Computed values

r2SCAN run on Y3PS2 (space group C2/m), C2/m order finished: average DOS within approximately ±0.4 eV of the Fermi level = 0.352 states/eV per atom, energy relative to the Immm ordering = 0.721 meV atom⁻¹